WSe2 [P63mc] | DFT-LDA | calculated band gap 0.94 eV; vs observed: WSe2 (phase not stated): band gap = 1.2 eV (indirect, bulk, p-type)
Ga$_4$In$_2$AuAgLa$_2$ [C2] | HSE06 hybrid DFT | formation energy -0.60 eV per atom
Al$_3$GaNi$_4$ [P4/mmm] | DFT (PBEsol) | room-temperature resistivity 7.0 μΩ cm
AuNiIr$_4$ [P4/mmm] | r2SCAN+rVV10 | density of states within about 0.2 eV of the Fermi energy 0.988 states/eV per atom
SnCaF$_6$ [Fm$\bar{3}$m] | vdW-DF-cx | calculated band gap 5.07 eV
Na2HfAs2 [P-3m1] | HSE06 hybrid DFT | calculated band gap 0.48 eV
CdPd$_5$ [P2/m] | OFR2 | volume 15.2 Å³ per atom
Ru$_2$LaB$_2$ [Fddd] | r2SCAN+rVV10 | density of states within about 0.2 eV of the Fermi energy 0.398 states/eV per atom
Cu2TeCl6 [R-3] | r2SCAN+D3(BJ) | unit-cell edge length a 6.425 Å | length of lattice vector c 17.91 Å | density 3.637 g/cc | mean nearest-neighbour (NN) spacing 2.252 Å
Nb$_4$Si$_3$GeSe$_4$ [I$\bar{4}$2m] | optPBE-vdW | volume 19.4 Å³ per atom
SnMg$_2$O$_4$ [P$\bar{3}$m1] | DFT (PBEsol) (remark: without LO-TO splitting) | highest Γ-point phonon frequency 719 cm^-1
rocksalt InN, (110)-plane biaxial strain: -2.4%, cell clamped out of plane | r2SCAN meta-GGA | strain energy per atom 21.89 meV atom⁻¹ | average in-plane stress (tensile positive) -12.27 GPa